Computed values

an unsupported (001) nanosheet comprising 6 cationic layers of m-ZrO2 (P21/c) (with 2 HF taken up on each face per 27 Å² cell) was studied in HSE06 on r2SCAN+rVV10 geometries (remark: not checked against measurements; sensitive to the arrangement of H; the k-mesh can miss a band edge), where its depth of the bulk conduction band minimum below the mean vacuum level of the two faces equals 2.89 eV.

Within r2SCAN+rVV10, an unsupported (-101) nanosheet comprising 8 cationic layers of m-Hf0.5Zr0.5O2 (P21/c) (Hf and Zr in alternate planes, with 1 × (O replaced by 2 F) on each face per 35 Å² cell) (remark: not checked against measurements; the k-mesh can miss a band edge) is found to have a depth of the bulk conduction band minimum below the mean vacuum level of the two faces of 4.39 eV.

a free-standing (0001) film of 3 cation layers cut from wurtzite (P63mc) ZnO (2×2 cell, with 1 × (O²⁻ added on the positive face and O²⁻ taken off on the negative face) per 36 Å² cell) was studied in r2SCAN+rVV10 (remark: not checked against measurements; the k-mesh can miss a band edge), where its electron affinity χ of the positively poled surface, referenced to the bulk conduction band minimum equals 5.49 eV and its depth of the bulk conduction band minimum below the vacuum level of the negative polar face equals 5.65 eV.

an unsupported (111) nanosheet comprising 2 cationic layers of orthorhombic Pca21-HfO2 (polar axis c, with 4 H2O taken up on each face per 45 Å² cell) was studied in r2SCAN+rVV10 (remark: not checked against measurements; some molecules are loosely bound and turn easily; sensitive to the arrangement of H; the k-mesh can miss a band edge), where its electron affinity χ of the positively poled surface, referenced to the bulk conduction band minimum equals 0.68 eV and its depth of the bulk conduction band minimum below the vacuum level of the negative polar face equals 1.07 eV.

a substrate-free TiO2 film (tetragonal rutile, P42/mnm) with (110) orientation and 4 layers of cations (at +2% biaxial strain, bare) was studied in r2SCAN+rVV10 (remark: not checked against measurements; the k-mesh can miss a band edge), where its depth of the bulk conduction band minimum below the mean vacuum level of the two faces equals 5.08 eV.